1. clean Si(001)-2×1, band of the antisymmetric C-H stretch of CH3 bonded to Ge (2 modes per cell) at the reacting site after the step GeH3CH3(g) → GeH2CH3* + H* (at the two atoms of one dimer (bare Si and bare Si)), 2.4 nm² cell: rev-vdW-DF2 (remark: the product may have lower forms) intensity-weighted harmonic frequency ΣI_iω_i/ΣI_i 3032 1/cm
2. reaction Al(CH3)3* → Al(CH3)2* + CH3* on Al-terminated RuAl(100) precovered with 2.5 Me-amd per nm², 1.61 nm² cell, Me-amd: N,N'-dimethylacetamidinate: r2SCAN+rVV10//rev-vdW-DF2 (remark: the same calculation in rev-vdW-DF2 missed its lab check on clean surfaces' barriers; the layer rearranges into a higher form than its reference, and a lower one may exist; the clean surface's cell may differ in width) transition-state destabilisation relative to the clean surface, both energies referenced to the gas (positive = less stable) 0.43 eV
3. amorphous In-Zn-O with In:Zn = 5:1, O atom (bonded to 3 In and 1 Zn; 3.12 Å from the defect) at interstitial H (charge -1; as a hydroxyl; nearest metals In at 2.6 Å, In at 2.7 Å, In at 2.7 Å, In at 3.0 Å and In at 3.1 Å): LAK on r2SCAN geometries (remark: such values missed their lab check; a learned potential made the glass; it may ionize in a larger cell; metals trap two of the electrons, and in HSE06 such forms are almost never as stable as charge +1; includes a lasting rearrangement of the glass) ¹⁷O C_Q 1.54 MHz
4. reaction ZrCp2Cl* → ZrCpCl* + (Cp)* on Si-terminated ZrSi2(021) (axes c < a < b): harmonic transition-state theory on RPBE//rev-vdW-DF2 (remark: DFT didn't follow the whole path) log10 of the forward rate constant in s⁻¹ at 200 °C 1.5, log10 of the forward rate constant in s⁻¹ at 300 °C 3.6, log10 of the forward rate constant in s⁻¹ at 400 °C 5.1, log10(k_rev/s⁻¹) at 300 °C, per site at unit coverages 1.2